Task: estimate the DFT-r2SCAN result for an In atom (bonded to 5 O; to 6 O without the defect; 2.50 Å from the defect) at an O vacancy holding two H (charge +2; as one H on metal and a hydroxyl; the missing O was bonded to 3 In and 1 Zn; nearest metals Zn at 1.7 Å, In at 2.2 Å, In at 2.3 Å, In at 2.5 Å and Zn at 3.0 Å) in a-InGaZnO$_{4}$ (remark: such values missed their lab check, which had only other elements; a learned potential made the glass).
Answer: ¹¹⁵In NQCC (C_Q) 185 MHz and quadrupole asymmetry parameter η 0.45

Q: What does HSE06 on r²SCAN geometries give for an In atom (bonded to 5 O at 2.07 to 2.42 Å) in amorphous indium gallium zinc oxide with an atomic ratio of In:Ga:Zn = 3:1:2 (non-defective cell, melt-quench realization 2) (remark: such values missed their lab check, which had only other elements; a learned potential made the glass)?
A: The ¹¹⁵In NQCC (C_Q) is -275 MHz.